Computed values

La<sub>2</sub>Th<sub>3</sub> (space group R-3m) by r²SCAN+rVV10 => density 9.99 g/cm³, cohesive energy 5.47 eV/atom, states at Fermi level 1.409 per eV per atom